Simulation summary

Within optB88-vdW, PbSiP2 (space group P3m1, #156) is found to have a formation energy of 0.1 eV per atom.